r2SCAN gives CdAs2 (space group #98) a calculated band-gap energy of 0.62 eV. In experiments on it, the band gap is 1.0 eV (tetragonal).

LAK predicts that Ga5AlN2P4 (space group P3m1) (+1.6% biaxial strain in the (11-20) plane) has a calculated band-gap energy of 0.00 eV.

PBEsol predicts that Sr2NiAuP2 (space group P-6m2) has a calculated band-gap energy of 0.00 eV.

r2SCAN gives LaZnSi (space group #74) a calculated band-gap energy of 0.00 eV.